compound & symmetry & functional & result & experimental value \\
\hline
cubic O12Sc2Si3Sr3 & No. 230 & r2SCAN meta-GGA & density 4.23 g/cm^3; energy relative to competing phases 4 meV/atom; E_coh 6.49 eV atom⁻¹ & - \\
wurtzite FeN & P63mc & DFT (PBEsol) & density 6.33 g/cm^3; energy relative to competing phases 117 meV/atom; DOS(EF) 0.58 per eV per atom & - \\
orthorhombic BeCl18Li16 & No. 21 & r2SCAN meta-GGA & density 1.75 g/cm^3; energy relative to competing phases 8 meV/atom; E_coh 3.53 eV atom⁻¹ & - \\
trigonal ordered Ga0.5Al0.5As & No. 156 & r2SCAN+rVV10 & density 4.52 g/cm^3; energy relative to competing phases 12 meV/atom; E_coh 3.74 eV atom⁻¹ & - \\
rhombohedral ordered CdSe0.2S0.8 & No. 160 & r2SCAN+rVV10 & density 4.98 g/cm^3; energy relative to competing phases 7 meV/atom; E_coh 2.93 eV atom⁻¹ & - \\
tetragonal Ga2GeTe & No. 115 & r2SCAN+rVV10 & density 5.40 g/cm^3; E_coh 3.37 eV atom⁻¹ & - \\
tetragonal Al3As4Tl & No. 121 & r2SCAN+rVV10 & density 5.01 g/cm^3; energy relative to competing phases 37 meV/atom; E_coh 3.65 eV atom⁻¹ & - \\
rhombohedral Co2PdSn4 & No. 166 & DFT (PBEsol) & density 8.97 g/cm^3; energy relative to competing phases 67 meV/atom; DOS(EF) 0.58 per eV per atom & - \\
orthorhombic Ba3Cu26O16 & No. 21 & r2SCAN+U & density 5.76 g/cm^3; energy relative to competing phases 32 meV/atom & - \\
tetragonal GaGe2Hf4Ni4Sb & No. 121 & r2SCAN meta-GGA & density 10.44 g/cm^3; energy relative to competing phases 9 meV/atom; E_coh 5.52 eV atom⁻¹ & - \\
orthorhombic Cu3Se4 & No. 38 & r2SCAN+rVV10 & density 5.94 g/cm^3; energy relative to competing phases 84 meV/atom; E_coh 3.40 eV atom⁻¹; DOS(EF) 0.27 per eV per atom & - \\
D019 Ir3W & No. 194 & r2SCAN meta-GGA & density 21.86 g/cm^3; energy relative to competing phases -65 meV/atom; E_coh 7.70 eV atom⁻¹; DOS(EF) 0.50 per eV per atom & - \\
hexagonal B4NbTi & No. 191 & DFT (PBEsol) & density 5.84 g/cm^3; energy relative to competing phases -4 meV/atom; DOS(EF) 0.24 per eV per atom & - \\
orthorhombic ordered W0.5Mo0.5S4 & No. 38 & vdW-DF-cx & density 4.41 g/cm^3; energy relative to competing phases 39 meV/atom & - \\
zinc-blende BeS & F-43m & r2SCAN+rVV10 & density 2.38 g/cm^3; energy relative to competing phases -1237 meV/atom; E_coh 4.72 eV atom⁻¹ & density 2.36 g/cm³ (cubic, 298 K), cohesive energy 824 kJ/mol (heats of formation) \\
rhombohedral AgNaO6Ta2 & No. 146 & r2SCAN meta-GGA & density 8.15 g/cm^3; energy relative to competing phases 5 meV/atom; E_coh 6.25 eV atom⁻¹ & - \\